| crystal | symmetry | method | result |
|---|---|---|---|
| trigonal InCoTeO₆ | P312, #149 | r2SCAN+U | average self-force constant of Co 531 N/m; average self-force constant of In 213 N/m; average self-force constant of Te 741 N/m; average self-force constant of O 266 N/m |
| monoclinic FeBAs₂O₆ | C2/c, #15 | r2SCAN+U+rVV10 | average self-force constant of Fe 247 N/m; average self-force constant of B 460 N/m; average self-force constant of As 369 N/m; average self-force constant of O 266 N/m |
| monoclinic Ca₃P₂ | C2/m, #12 | r2SCAN+rVV10 | average self-force constant of Ca 83 N/m; average self-force constant of P 98 N/m |
| orthorhombic TiLaAsO₂ | Cmcm, #63 | r2SCAN | average self-force constant of La 164 N/m; average self-force constant of Ti 183 N/m; average self-force constant of As 136 N/m; average self-force constant of O 147 N/m |